Calculated properties

DFT-r2SCAN predicts that the (Fe<sub>Ga</sub> + Si<sub>Ga</sub>) complex in α-gallium mononitride (C1-symmetric defect with net charge +1) has a mean Si–N distance (defect Si to 4 N neighbours) of 1.780 Å and a total spin moment m<sub>spin</sub> of 5 μ_B.